Simulation summary

## Ba2CaMnN4 (Pbca)
HSE06 results
maximum absolute site-projected moment within Mn spheres: 0.91 μB

## YbNaCs2Br6 double perovskite
HSE06 results
maximum absolute site-projected moment within Yb spheres: 0.98 μB

## SrCmVO4 (Aem2)
HSE06 results
max abs(m_Cm) within atomic spheres: 6.35 μB
maximum absolute site-projected moment within V spheres: 1.47 μB

## MoAlIn2O6 (R3)
HSE06 results
maximum absolute site-projected moment within Mo spheres: 1.73 μB

## Na2VO(SO4)2 (P212121)
HSE06 results
maximum absolute site-projected moment within V spheres: 0.73 μB
maximum absolute site-projected moment within O spheres: 0.12 μB

## C4H6CoO6 (P21/c)
HSE06 results
maximum absolute site-projected moment within Co spheres: 2.62 μB

## BaMoB2O6 (P-1)
HSE06 results
maximum absolute site-projected moment within Mo spheres: 1.11 μB

## Rb2LiCoO4 (Fddd)
HSE06 results
maximum absolute site-projected moment within Co spheres: 2.39 μB
maximum absolute site-projected moment within O spheres: 0.30 μB

## RuCdRbBr6 (C2)
HSE06 results
maximum absolute site-projected moment within Ru spheres: 0.81 μB

## Y4NiMn3O12 (P-1)
HSE06 results
maximum absolute site-projected moment within Mn spheres: 3.33 μB
maximum absolute site-projected moment within Ni spheres: 1.68 μB

## Ti3PdNa4S8 (Pm)
HSE06 results
maximum absolute site-projected moment within Pd spheres: 0.94 μB
maximum absolute site-projected moment within Ti spheres: 0.75 μB
maximum absolute site-projected moment within S spheres: 0.11 μB

## Cs2KF4 (I4/mmm)
HSE06 results
maximum absolute site-projected moment within F spheres: 0.34 μB

## NbMg3Rb2F12 (R-3m)
HSE06 results
maximum absolute site-projected moment within Nb spheres: 0.49 μB

## Sc7Cl10 (C2/m)
HSE06 results
maximum absolute site-projected moment within Sc spheres: 0.30 μB

## WK3Cl2F6 (P-3m1)
HSE06 results
maximum absolute site-projected moment within W spheres: 0.44 μB

## FeTi4(PO4)6 (P-1)
HSE06 results
maximum absolute site-projected moment within Fe spheres: 3.57 μB